Simulation summary

Task: estimate the DFT-r2SCAN result for an In atom (neighbours O at 2.07, 2.10, 2.11, 2.14 and 2.23 Å; nearest metal Ga at 2.93 Å; 2.28 Å from the defect) at an O vacancy (charge +1; the missing O was bonded to 3 In; nearest metals In at 2.1 Å, In at 2.2 Å, In at 2.3 Å, Zn at 2.9 Å and Ga at 3.4 Å) in amorphous phase of InGaZnO4 (3 K/ps quench) (remark: a learned potential made the glass; this form is never the stable one in HSE06).
Answer: local s spin magnetization inside the PAW sphere 0.008 electrons, p-orbital spin population in the atom's PAW sphere 0.009 electrons and d-orbital spin population in the atom's PAW sphere 0.004 electrons

Q: What does LAK on r2SCAN geometries give for a Zn atom (neighbours O at 1.98, 1.99, 2.09, 2.10 and 2.11 Å; nearest metal Zn at 2.86 Å; 4.25 Å from the defect) at an O vacancy holding two H (charge +1; as two H on metals; the missing O was bonded to 3 In; nearest metals In at 2.1 Å, In at 2.1 Å, In at 2.2 Å, Zn at 3.3 Å and Zn at 3.4 Å) in amorphous indium zinc oxide with an atomic In:Zn ratio of 5:1 (remark: a learned potential made the glass; the structure isn't a minimum in HSE06; this form is never the stable one in HSE06)?
A: The local s spin magnetization inside the PAW sphere is -0.005 electrons, the p-orbital spin population in the atom's PAW sphere is 0.000 electrons and the d-orbital spin population in the atom's PAW sphere is 0.033 electrons.

Task: estimate the HSE06 on r2SCAN geometries result for an H atom (neighbours Zn at 1.74 Å (which has 4 O), Zn at 1.79 Å (3 O), Zn at 2.07 Å (4 O); nearest O at 2.46 and 2.54 Å) at interstitial H (charge 0; as H on metal; nearest metals Zn at 1.7 Å, Zn at 1.8 Å, Zn at 2.1 Å, Ga at 3.3 Å and Ga at 3.5 Å) in amorphous Ga-Zn oxide (Ga:Zn = 2:1) (remark: a learned potential made the glass; this form is never the stable one in HSE06).
Answer: local s spin magnetization inside the PAW sphere 0.138 electrons

Task: estimate the HSE06 on r2SCAN geometries result for a Zn atom (neighbours O at 1.93, 2.03, 2.03 and 2.05 Å; nearest metal Ga at 2.73 Å; 4.69 Å from the defect) at an O vacancy (charge +1; the missing O was bonded to 1 In, 1 Ga and 2 Zn; nearest metals Ga at 1.6 Å, Zn at 1.8 Å, In at 2.6 Å, Zn at 2.8 Å and Ga at 3.4 Å) in amorphous 1:3:2 indium-gallium-zinc oxide (remark: a learned potential made the glass; this form is never the stable one in HSE06).
Answer: local s spin magnetization inside the PAW sphere 0.003 electrons, p-orbital spin population in the atom's PAW sphere 0.003 electrons and d-orbital spin population in the atom's PAW sphere 0.002 electrons

Task: estimate the DFT-r2SCAN result for an In atom (neighbours O at 2.03, 2.09, 2.09 and 2.24 Å; nearest metal In at 3.15 Å; 2.23 Å from the defect) at an O vacancy (charge +1; the missing O was bonded to 3 In and 1 Zn; nearest metals In at 2.2 Å, In at 2.2 Å, Zn at 2.7 Å, In at 2.8 Å and Zn at 3.7 Å) in amorphous 10:1:1 indium-gallium-zinc oxide (remark: a learned potential made the glass; this form is never the stable one in HSE06).
Answer: local s spin magnetization inside the PAW sphere 0.009 electrons, p-orbital spin population in the atom's PAW sphere 0.011 electrons and d-orbital spin population in the atom's PAW sphere 0.007 electrons

Task: estimate the HSE06 on r2SCAN geometries result for an In atom (neighbours O at 2.01, 2.04, 2.06 and 2.16 Å; nearest metal Ga at 3.13 Å; 2.31 Å from the defect) at an O vacancy (charge +1; the missing O was bonded to 2 In and 1 Ga; nearest metals In at 1.7 Å, Ga at 2.0 Å, In at 2.3 Å, In at 3.0 Å and In at 3.4 Å) in amorphous 3:1:1 indium-gallium-zinc oxide (remark: a learned potential made the glass; it may ionize in a larger cell; this form is never the stable one in HSE06).
Answer: local s spin magnetization inside the PAW sphere 0.009 electrons, p-orbital spin population in the atom's PAW sphere 0.006 electrons and d-orbital spin population in the atom's PAW sphere 0.005 electrons

Task: estimate the LAK on r2SCAN geometries result for an In atom (neighbours O at 2.14, 2.14, 2.14, 2.16, 2.21 and 2.28 Å; nearest metal Zn at 3.03 Å; 5.08 Å from the defect) at an O vacancy (charge +1; the missing O was bonded to 1 In and 2 Ga; nearest metals Ga at 1.8 Å, In at 2.3 Å, Ga at 3.0 Å, Zn at 3.1 Å and Ga at 3.4 Å) in amorphous 1:1:2 indium-gallium-zinc oxide (remark: a learned potential made the glass; it may ionize in a larger cell; this form is never the stable one in HSE06).
Answer: local s spin magnetization inside the PAW sphere 0.004 electrons, p-orbital spin population in the atom's PAW sphere 0.001 electrons and d-orbital spin population in the atom's PAW sphere 0.000 electrons

Q: What does DFT-r2SCAN give for a Ga atom (neighbours O at 1.79, 1.85 and 1.86 Å; nearest metal In at 2.93 Å; 1.66 Å from the defect) with the most spin in its sphere at an O vacancy (charge +1; the missing O was bonded to 2 In and 1 Ga; nearest metals Ga at 1.7 Å, In at 1.9 Å, In at 2.7 Å, Ga at 3.1 Å and Ga at 3.3 Å) in amorphous indium gallium oxide with an atomic In:Ga ratio of 1:1 (remark: a learned potential made the glass; this form is never the stable one in HSE06)?
A: The local s spin magnetization inside the PAW sphere is 0.062 electrons, the p-orbital spin population in the atom's PAW sphere is 0.088 electrons and the d-orbital spin population in the atom's PAW sphere is 0.012 electrons.

Q: What does DFT-r2SCAN give for a Ga atom (neighbours O at 1.83, 1.90, 2.06 and 2.10 Å; nearest metal Ga at 2.76 Å; 1.48 Å from the defect) with the most spin in its sphere at an O vacancy (charge +1; the missing O was bonded to 3 Ga; nearest metals Ga at 1.5 Å, Ga at 1.9 Å, Ga at 2.2 Å, Ga at 3.2 Å and Ga at 3.6 Å) in amorphous Ga-Zn oxide (Ga:Zn = 5:1) (remark: a learned potential made the glass; this form is never the stable one in HSE06)?
A: The local s spin magnetization inside the PAW sphere is 0.077 electrons, the p-orbital spin population in the atom's PAW sphere is 0.068 electrons and the d-orbital spin population in the atom's PAW sphere is 0.010 electrons.

Task: estimate the LAK on r2SCAN geometries result for a Ga atom (neighbours O at 1.83, 1.85, 1.85 and 1.86 Å; nearest metal Ga at 3.12 Å; 4.41 Å from the defect) at an O vacancy (charge +1; the missing O was bonded to 1 In and 2 Ga; nearest metals Ga at 1.7 Å, Ga at 2.2 Å, In at 2.5 Å, Ga at 3.1 Å and Ga at 3.4 Å) in amorphous 1:4:1 indium-gallium-zinc oxide (remark: a learned potential made the glass; this form is never the stable one in HSE06).
Answer: local s spin magnetization inside the PAW sphere 0.003 electrons, p-orbital spin population in the atom's PAW sphere 0.004 electrons and d-orbital spin population in the atom's PAW sphere 0.001 electrons

Q: What does DFT-r2SCAN give for an In atom (neighbours O at 2.09, 2.13, 2.15, 2.15 and 2.23 Å; nearest metal Zn at 3.01 Å; 4.16 Å from the defect) at an O vacancy (charge +1; the missing O was bonded to 2 In, 1 Ga and 1 Zn; nearest metals In at 2.4 Å, In at 2.4 Å, Zn at 2.5 Å, Ga at 2.7 Å and Ga at 3.2 Å) in amorphous 2:1:3 indium-gallium-zinc oxide (remark: a learned potential made the glass; it may ionize in a larger cell; this form is never the stable one in HSE06)?
A: The local s spin magnetization inside the PAW sphere is 0.002 electrons, the p-orbital spin population in the atom's PAW sphere is 0.001 electrons and the d-orbital spin population in the atom's PAW sphere is 0.001 electrons.

Q: What does DFT-r2SCAN give for a Zn atom (neighbours O at 1.94, 1.98, 2.02 and 2.06 Å; nearest metal Zn at 2.64 Å; 3.96 Å from the defect) at an O vacancy holding two H (charge +1; as two H on metals; the missing O was bonded to 1 In and 3 Zn; nearest metals In at 1.9 Å, Zn at 2.1 Å, Zn at 2.2 Å, Zn at 2.4 Å and In at 3.3 Å) in amorphous indium zinc oxide with an atomic In:Zn ratio of 1:3 (remark: a learned potential made the glass; the structure isn't a minimum in HSE06; this form is never the stable one in HSE06)?
A: The local s spin magnetization inside the PAW sphere is -0.003 electrons, the p-orbital spin population in the atom's PAW sphere is -0.001 electrons and the d-orbital spin population in the atom's PAW sphere is 0.011 electrons.

Q: What does LAK on r2SCAN geometries give for an In atom (neighbours O at 2.16, 2.16, 2.16 and 2.19 Å; H at 1.96 and 2.18 Å; nearest metal Zn at 3.04 Å; 1.96 Å from the defect) at an O vacancy holding two H (charge +1; as two H on metals; the missing O was bonded to 3 In and 1 Zn; nearest metals In at 2.0 Å, Zn at 2.1 Å, In at 2.3 Å, In at 2.5 Å and Zn at 3.6 Å) in amorphous 2:1:2 indium-gallium-zinc oxide (remark: a learned potential made the glass; the structure isn't a minimum in HSE06; this form is never the stable one in HSE06)?
A: The local s spin magnetization inside the PAW sphere is -0.007 electrons, the p-orbital spin population in the atom's PAW sphere is -0.003 electrons and the d-orbital spin population in the atom's PAW sphere is 0.008 electrons.

Q: What does HSE06 on r2SCAN geometries give for an H atom (neighbours In at 1.85 Å (which has 4 O), In at 1.88 Å (4 O); nearest O at 2.57 and 2.59 Å) at an O vacancy holding two H (charge +1; as two H on metals; the missing O was bonded to 3 In and 1 Zn; nearest metals In at 2.2 Å, In at 2.2 Å, In at 2.5 Å, Zn at 2.6 Å and In at 3.3 Å) in amorphous In-Zn oxide (In:Zn = 2:1) (remark: a learned potential made the glass; the structure isn't a minimum in HSE06; this form is never the stable one in HSE06)?
A: The local s spin magnetization inside the PAW sphere is 0.014 electrons.

Q: What does HSE06 on r2SCAN geometries give for an O atom (neighbours Ga at 1.87 Å (which has 4 O), Zn at 1.98 Å (4 O), Ga at 2.21 Å (4 O), Zn at 2.21 Å (4 O), Zn at 2.49 Å (5 O); 2.88 Å from the defect) at an O vacancy (charge +1; the missing O was bonded to 1 Ga and 2 Zn; nearest metals Zn at 1.8 Å, Ga at 1.8 Å, Ga at 2.8 Å, Zn at 2.9 Å and Zn at 3.4 Å) in amorphous 1:3:6 indium-gallium-zinc oxide (remark: a learned potential made the glass; it may ionize in a larger cell; this form is never the stable one in HSE06)?
A: The local s spin magnetization inside the PAW sphere is 0.008 electrons and the p-orbital spin population in the atom's PAW sphere is 0.030 electrons.

Q: What does HSE06 on r2SCAN geometries give for an H atom (neighbours Ga at 1.58 Å (which has 3 O); nearest O at 2.54 and 2.59 Å) at an O vacancy holding two H (charge +1; as one H on metal and a hydroxyl; the missing O was bonded to 3 Ga; nearest metals Ga at 2.0 Å, Ga at 2.2 Å, Ga at 2.6 Å, Ga at 2.7 Å and Ga at 2.9 Å) in amorphous Ga2O3 (remark: a learned potential made the glass; this form is never the stable one in HSE06)?
A: The local s spin magnetization inside the PAW sphere is 0.005 electrons.

Q: What does LAK on r2SCAN geometries give for an In atom (neighbours O at 2.04, 2.04, 2.06 and 2.20 Å; nearest metal Ga at 3.20 Å; 2.06 Å from the defect) at an O vacancy (charge +1; the missing O was bonded to 3 In and 1 Ga; nearest metals Ga at 1.9 Å, In at 2.1 Å, In at 2.4 Å, In at 2.5 Å and In at 3.7 Å) in amorphous indium gallium oxide with an atomic In:Ga ratio of 3:1 (remark: a learned potential made the glass; this form is never the stable one in HSE06)?
A: The local s spin magnetization inside the PAW sphere is 0.012 electrons, the p-orbital spin population in the atom's PAW sphere is 0.021 electrons and the d-orbital spin population in the atom's PAW sphere is 0.012 electrons.

Task: estimate the HSE06 on r2SCAN geometries result for a Ga atom (neighbours O at 1.80, 1.84, 1.84 and 1.85 Å; nearest metal Zn at 2.79 Å; 3.42 Å from the defect) at an O vacancy holding one H (charge 0; as H on metal; the missing O was bonded to 1 Ga and 3 Zn; nearest metals Zn at 1.7 Å, Zn at 2.0 Å, Ga at 2.2 Å, Zn at 2.7 Å and Ga at 3.3 Å) in amorphous gallium zinc oxide with an atomic Ga:Zn ratio of 1:1 (remark: a learned potential made the glass; this form is never the stable one in HSE06).
Answer: local s spin magnetization inside the PAW sphere -0.002 electrons, p-orbital spin population in the atom's PAW sphere -0.003 electrons and d-orbital spin population in the atom's PAW sphere 0.000 electrons

Task: estimate the HSE06 on r2SCAN geometries result for an O atom (neighbours Ga at 1.87 Å (which has 4 O), Zn at 1.98 Å (4 O), Zn at 2.03 Å (4 O), Zn at 2.15 Å (4 O); 2.49 Å from the defect) at interstitial H (charge 0; as H on metal; nearest metals Zn at 1.7 Å, Zn at 1.9 Å, Zn at 2.9 Å, Zn at 3.0 Å and Ga at 3.1 Å) in amorphous gallium zinc oxide with an atomic Ga:Zn ratio of 1:2 (remark: a learned potential made the glass; this form is never the stable one in HSE06).
Answer: local s spin magnetization inside the PAW sphere 0.005 electrons and p-orbital spin population in the atom's PAW sphere 0.094 electrons

Q: What does DFT-r2SCAN give for a Zn atom (neighbours O at 1.93, 1.93 and 1.93 Å; nearest metal In at 2.95 Å; 1.82 Å from the defect) at an O vacancy (charge +1; the missing O was bonded to 3 In and 1 Zn; nearest metals Zn at 1.8 Å, In at 2.1 Å, In at 2.1 Å, In at 2.9 Å and In at 3.1 Å) in amorphous indium zinc oxide with an atomic In:Zn ratio of 1:1 (remark: a learned potential made the glass; it may ionize in a larger cell; this form is never the stable one in HSE06)?
A: The local s spin magnetization inside the PAW sphere is 0.030 electrons, the p-orbital spin population in the atom's PAW sphere is 0.040 electrons and the d-orbital spin population in the atom's PAW sphere is 0.013 electrons.

Task: estimate the LAK on r2SCAN geometries result for an In atom (neighbours O at 2.05, 2.10, 2.14, 2.14 and 2.29 Å; nearest metal Ga at 2.95 Å; 4.74 Å from the defect) at an O vacancy (charge +1; the missing O was bonded to 1 In, 1 Ga and 2 Zn; nearest metals Ga at 1.7 Å, Zn at 2.1 Å, Zn at 2.2 Å, In at 2.4 Å and Zn at 3.5 Å) in amorphous 4:2:3 indium-gallium-zinc oxide (remark: a learned potential made the glass; this form is never the stable one in HSE06).
Answer: local s spin magnetization inside the PAW sphere 0.003 electrons, p-orbital spin population in the atom's PAW sphere 0.002 electrons and d-orbital spin population in the atom's PAW sphere 0.000 electrons

Task: estimate the HSE06 on r2SCAN geometries result for an O atom (neighbours Ga at 1.87 Å (which has 3 O), Ga at 1.87 Å (4 O), Ga at 1.96 Å (4 O); 3.08 Å from the defect) at an O vacancy (charge +1; the missing O was bonded to 2 In and 2 Ga; nearest metals Ga at 1.8 Å, Ga at 2.1 Å, In at 2.2 Å, In at 2.5 Å and Zn at 3.3 Å) in amorphous 2:3:1 indium-gallium-zinc oxide (remark: a learned potential made the glass; this form is never the stable one in HSE06).
Answer: local s spin magnetization inside the PAW sphere 0.007 electrons and p-orbital spin population in the atom's PAW sphere 0.033 electrons

Task: estimate the DFT-r2SCAN result for a Ga atom (neighbours O at 1.82, 1.83, 1.88 and 2.10 Å; H at 1.74 Å; nearest metal Ga at 2.98 Å; 1.74 Å from the defect) at an O vacancy holding two H (charge +1; as two H on metals; the missing O was bonded to 1 In, 1 Ga and 2 Zn; nearest metals In at 1.8 Å, Zn at 2.2 Å, Zn at 2.2 Å, Ga at 2.3 Å and Zn at 3.5 Å) in amorphous 2:1:1 indium-gallium-zinc oxide (remark: a learned potential made the glass; the structure isn't a minimum in HSE06; this form is never the stable one in HSE06).
Answer: local s spin magnetization inside the PAW sphere -0.003 electrons, p-orbital spin population in the atom's PAW sphere 0.009 electrons and d-orbital spin population in the atom's PAW sphere 0.015 electrons

Task: estimate the LAK on r2SCAN geometries result for an H atom (neighbours Zn at 1.79 Å (which has 4 O), In at 1.96 Å (5 O); nearest O at 2.33 and 2.41 Å) with the most spin in its sphere at interstitial H (charge 0; as H on metal; nearest metals Zn at 1.8 Å, In at 2.0 Å, In at 2.7 Å, Zn at 2.9 Å and Zn at 3.6 Å) in amorphous 5:1:3 indium-gallium-zinc oxide (remark: a learned potential made the glass; the structure isn't a minimum in HSE06; this form is never the stable one in HSE06).
Answer: local s spin magnetization inside the PAW sphere 0.184 electrons

Q: What does LAK on r2SCAN geometries give for an O atom (neighbours Ga at 1.79 Å (which has 3 O), In at 2.12 Å (5 O), In at 2.22 Å (7 O); 2.72 Å from the defect) at an O vacancy (charge +1; the missing O was bonded to 2 Ga; nearest metals Ga at 1.7 Å, Ga at 1.9 Å, Ga at 2.6 Å, In at 3.3 Å and In at 3.6 Å) in amorphous indium gallium oxide with an atomic In:Ga ratio of 1:2 (remark: a learned potential made the glass; this form is never the stable one in HSE06)?
A: The local s spin magnetization inside the PAW sphere is 0.006 electrons and the p-orbital spin population in the atom's PAW sphere is 0.078 electrons.

Q: What does LAK on r2SCAN geometries give for an O atom (neighbours Zn at 1.97 Å (which has 4 O), In at 2.08 Å (6 O), In at 2.08 Å (5 O); 2.38 Å from the defect) at interstitial H (charge 0; as H on metal; nearest metals Zn at 1.7 Å, Zn at 1.7 Å, In at 3.0 Å, Ga at 3.3 Å and Zn at 3.7 Å) in amorphous 5:1:6 indium-gallium-zinc oxide (remark: a learned potential made the glass; the structure isn't a minimum in HSE06; this form is never the stable one in HSE06)?
A: The local s spin magnetization inside the PAW sphere is 0.005 electrons and the p-orbital spin population in the atom's PAW sphere is 0.113 electrons.

Q: What does LAK on r2SCAN geometries give for an In atom (neighbours O at 2.08, 2.12, 2.18 and 2.27 Å; nearest metal Zn at 2.93 Å; 2.02 Å from the defect) with the most spin in its sphere at an O vacancy (charge +1; the missing O was bonded to 1 In and 2 Zn; nearest metals Zn at 1.9 Å, In at 2.0 Å, Zn at 2.9 Å, Zn at 3.3 Å and Zn at 3.4 Å) in amorphous indium zinc oxide with an atomic In:Zn ratio of 1:2 (remark: a learned potential made the glass; it may ionize in a larger cell; this form is never the stable one in HSE06)?
A: The local s spin magnetization inside the PAW sphere is 0.085 electrons, the p-orbital spin population in the atom's PAW sphere is 0.050 electrons and the d-orbital spin population in the atom's PAW sphere is 0.009 electrons.

Task: estimate the LAK on r2SCAN geometries result for an O atom (neighbours In at 2.11 Å (which has 4 O), In at 2.19 Å (6 O), In at 2.22 Å (6 O), In at 2.35 Å (6 O); 2.61 Å from the defect) at an O vacancy (charge +1; the missing O was bonded to 2 In and 1 Ga; nearest metals Ga at 1.7 Å, In at 2.2 Å, In at 2.4 Å, Ga at 3.2 Å and Zn at 3.4 Å) in amorphous 3:1:2 indium-gallium-zinc oxide (remark: a learned potential made the glass; it may ionize in a larger cell; this form is never the stable one in HSE06).
Answer: local s spin magnetization inside the PAW sphere 0.009 electrons and p-orbital spin population in the atom's PAW sphere 0.087 electrons